ωB97X-D3(BJ) run on the gas-phase protolysis ReCl5 + HN(CH3)2 → Re(N(CH3)2)Cl4 + HCl finished: reaction entropy ΔSr (298 K, 1 bar) = -10.9 J/(mol K), zero-point energy correction to the reaction enthalpy = -11.5 kJ/mol
ωB97X-D3(BJ) run on gas-phase conversion of MoCl₅ to MoBrCl₄ via protonolysis by HBr with release of HCl finished: reaction entropy ΔSr (298 K, 1 bar) = 4.7 J/(mol K), zero-point energy correction to the reaction enthalpy = 0.6 kJ/mol
PBE0-D3(BJ) run on the gas-phase reaction LaCp2(NH2) → LaCp2 + NH2 (remark: not checked against measurements) finished: ΔrS(298 K, 1 bar) = 147 J/(mol K)
ωB97X-D3(BJ) run on gas-phase ligand-exchange reaction HfH₃Cl + AlH₃ → HfH₄ + AlH₂Cl finished: reaction entropy ΔSr (298 K, 1 bar) = -1.5 J/(mol K), zero-point energy correction to the reaction enthalpy = -0.1 kJ/mol
ωB97X-D3(BJ) run on the gas-phase ligand exchange Hf(N(CH3)2)4 + BCl3 → Hf(N(CH3)2)3Cl + BCl2N(CH3)2 finished: reaction entropy ΔSr (298 K, 1 bar) = -3.5 J/(mol K), zero-point energy correction to the reaction enthalpy = 10.0 kJ/mol
ωB97X-D3(BJ) run on the gas-phase abstraction Ti(CH3)2Cp2 + Cl → Ti(CH2)(CH3)Cp2 + HCl finished: reaction entropy ΔSr (298 K, 1 bar) = 29.7 J/(mol K), zero-point energy correction to the reaction enthalpy = -16.1 kJ/mol
ωB97X-D3(BJ) run on gas-phase conversion of Ir(OH)₃F₃ to Ir(OH)₄F₂ via protonolysis by H₂O with release of HF finished: reaction entropy ΔSr (298 K, 1 bar) = 2.0 J/(mol K), zero-point energy correction to the reaction enthalpy = -1.4 kJ/mol
ωB97X-D3(BJ) run on gas-phase conversion of PtF₆ to Pt(CH₃S)F₅ via protonolysis by CH₃SH with release of HF (remark: a species has a lower, rearranged form; a species is a high-lying triplet, not what would really form) finished: reaction entropy ΔSr (298 K, 1 bar) = 2.5 J/(mol K), zero-point energy correction to the reaction enthalpy = -3.0 kJ/mol